First-principles data

VCo3Pd2 in P-62m, j: 0.0, double counting: fixed, bands: pbesol, kelvin: 600
functional: PBEsol+DMFT at 600 K with J = 0 eV and a fixed double counting
magnetic ions' share of the states at the poorer edge of the gap by DMFT, taken as 0 if there is no gap or a wide band sets it: 0.00 %

In5AsP4 in P-4m2
functional: r2SCAN+rVV10
net moment: 0.00 μB per atom